Computed values

diamond cubic Si, Ag_Si, charge -2, spin 1/2, about C1 symmetry, nucleus: Si with 4 Si at 2.35 to 2.36 Å, 3.84 Å from the atom with the most spin by HSE06 hybrid DFT (remark: the isotropic part lacks core polarization) → isotropic part of the ²⁹Si hyperfine tensor -20.6 MHz, ²⁹Si anisotropic hyperfine parameter b (with A∥ = a + 2b) -2.91 MHz